Si, Sc at an interstitial site, overall spin moment 2 μB when the defect charge is +1, 3 μB when it is 0 | HISS (remark: the spin is unsure; such barriers missed their lab check, and real ones can be far lower) | Marcus barrier for electron capture in charge state +1: 0.10 eV